Calculated properties

Zn3SO2 (Pm) was studied in SCAN (remark: doubtful: it includes the strain energy of another functional's geometry), where its ZnO–ZnS mixing energy (R3m endmembers as reference) equals 102.5 meV atom⁻¹.